Simulation summary

Calculations on Na₃CeRh₂S₆ (C2/m) with DFT-r2SCAN yield a magnetic moment of 0.0 μ_B/atom.

Calculations on Gd₂HfS₅ (Pnma) with DFT-r2SCAN yield a magnetic moment of 0.0 μ_B/atom.